First-principles data

Compound  Symmetry  Case  Method  Remark  Result
polar orthorhombic (Pca21) ZrO2  -  clamped to the polar phase's (001) plane at -2% biaxial strain, in its own lowest orientation  HSE06 on r2SCAN+rVV10 geometries  not checked against measurements  HOMO energy relative to the polar Pca2_1 film, anion-aligned -0.03 eV; conduction band edge relative to that of the polar Pca21 film, with levels aligned at the anions -0.11 eV
rutile TiO₂  -  Cu substitutional on Ti (CuTi), charge 0, spin 3/2, about C1 symmetry, nucleus: O with 3 Ti at 1.93 to 2.03 Å, 4.58 Å from the atom with the most spin, mean of 2 alike  HSE06  a lower, rearranged state exists  ¹⁷O HFC principal value A_ii (lowest in magnitude) 0.04 MHz; intermediate-magnitude principal value of the ¹⁷O hyperfine tensor 0.09 MHz; oxygen-17 hyperfine interaction tensor eigenvalue farthest from zero -4.08 MHz; core spin-polarisation contribution to A_iso(¹⁷O) 1.06 MHz
non-crystalline Al₂O₃ with 7.2 surface OH groups per square nanometer  -  reaction O-H* + MoF6 → O-MoF5* + HF at a full inhibitor layer of ethanol (bound by EtOH + OH* → C2H5O* + H2O; 5.4 per nm²), less one molecule per cell,, 1.11 nm² slab cell, gas phase at 10 Pa  transition-state theory on r2SCAN+rVV10  not checked against measurements; one patch of a glass that a learned potential made; the slab has a lower form; with estimated vibrations  log10 of the frequency factor for reaction of the adsorbed molecule in s⁻¹ at 400 °C 13.2; log10[k(400 °C)/s⁻¹] for the adsorbed precursor state reacting 4.4
Cu  Fm3̄m, no. 225  Cr_Cu at the (111) extrinsic stacking fault  PBEsol on r2SCAN geometries  not checked against measurements  E_seg at the site nearest the fault plane, negative for binding -0.005 eV
amorphous InGaZnO4 (cooled at 3 K/ps)  -  Ga atom (bonded to 4 O at 1.78 to 1.91 Å), defect-free, quenched sample 8  r2SCAN with semicore states  such values missed their lab check; a learned potential made the glass  ⁷¹Ga NMR quadrupolar coupling parameter C_Q -22.1 MHz
a-Al₂SiO₅  -  reaction Si-O + H2O → Si-OH + H-O of one molecule with one Si-O bond, one site chosen for a low-lying TS, bond length 1.61 Å, attacked Si neighbors: 4 O, leaving O neighbors: 1 Si + 1 Al, Si–O–Al angle: 122°  PBE0-D3(BJ) on r2SCAN+rVV10 geometries  a learned potential made the glass  calculated gamma-point energy gap of the simulation cell before exposure to the molecule 6.51 eV; calculated supercell band gap at Γ with the unreacted molecule nearby 6.45 eV
adsorbate-free Co(0001) surface  -  ordered monolayer of the sulfonic acid C4H10O3S (R-SO3H → RSO3* + ½ H2, R = butyl), 3.17 molecules/nm², 1 per cell  rev-vdW-DF2  not checked against measurements; uncertain by about 0.2 μB  spin moment of the ferromagnetic slab after coating minus that before 0.0 μB per molecule
the gas-phase dissociation GaCl2(NH3) → GaCl(NH3) + Cl  -  -  r2SCAN-D4//ωB97X-D3(BJ)  not checked against measurements  bond dissociation energy D_0 2.78 eV